vdW-DF-cx gives a neutral oxygen interstitial (Oᵢ) in Y₂Pt₈P (space group #8) (33-atom host supercell, chemical potentials taken from the elemental phases) (remark: doubtful: it includes the strain energy of another functional's geometry) a defect formation energy of -1.83 eV.
LDA predicts that a neutral indium antisite on the aluminum site (InAl) (site 3 of 6) in InAl₆P₄As₃ (space group #160) (42-atom host supercell, chemical potentials taken from the elemental phases) (remark: doubtful: it includes the strain energy of another functional's geometry) has a defect formation energy of 0.54 eV.
HSE06 gives a 2D sheet of NpSeO₅ (remark: doubtful: the cell isn't fully relaxed) an electron affinity of 4.63 eV.
HSE06 predicts that Ti3Ir2NiSi3 (space group P-62m) has a density of states within about 0.4 eV of the Fermi level of 0.475 states/eV per atom.